Simulation summary

r2SCAN predicts that Fe2O6U (space group P21/c, monoclinic) has a highest magnetic moment on any atom of 3.62 μB, a magnetic polarization J of 0.00 T and an energetic preference for ferromagnetism over the lowest-lying alternative ordering of -335 meV per magnetic atom.